According to r²SCAN+DMFT at 600 K with no U on the anions, paramagnetic, at long wavelengths, Mg1 O6 Ta1 V2 (space group P1, No. 1) (double counting: following, bands: r2scan, kelvin: 600, wavelength: 633) has a zero-frequency electronic refractive index n(0) within DMFT of 2.26. According to PBEsol+DMFT at 600 K with no U on the anions, paramagnetic, at long wavelengths, Mn2 O6 Pt1 (space group P2_12_12, No. 18) has a zero-frequency electronic refractive index n(0) within DMFT of 3.28. According to r²SCAN+DMFT at 600 K with no U on the anions, paramagnetic, at long wavelengths, Nb3 O8 V3 (space group P-1, No. 2) has a zero-frequency electronic refractive index n(0) within DMFT of 3.19. At the r²SCAN+DMFT at 600 K with no U on the anions, paramagnetic, at long wavelengths level, Ca2 Li1 N2 Ni1 (space group P4_2/mnm, No. 136) shows a zero-frequency electronic refractive index n(0) within DMFT of 2.79. According to r²SCAN+DMFT at 600 K with no U on the anions, paramagnetic, at long wavelengths, Bi1 Cr1 Mo1 O6 (space group Pna2_1, No. 33) (double counting: following, bands: r2scan, kelvin: 600, wavelength: 633) has a zero-frequency electronic refractive index n(0) within DMFT of 2.80. At the r²SCAN+DMFT at 600 K with no U on the anions, paramagnetic, at long wavelengths level, Nb1 O4 Ti1 (space group Pnc2, No. 30) (double counting: following, bands: r2scan, kelvin: 600, wavelength: 633) shows a zero-frequency electronic refractive index n(0) within DMFT of 2.62. According to r²SCAN+DMFT at 600 K with no U on the anions, paramagnetic, at long wavelengths, Nb6 O11 V3 (space group P-3m1, No. 164) (double counting: following, bands: r2scan, kelvin: 600, wavelength: 633) has a zero-frequency electronic refractive index n(0) within DMFT of 3.31. According to r²SCAN+DMFT at 600 K with no U on the anions, paramagnetic, at long wavelengths, NiPtO3 (space group R-3) (double counting: following, bands: r2scan, kelvin: 600, wavelength: 633) has a zero-frequency electronic refractive index n(0) within DMFT of 2.72.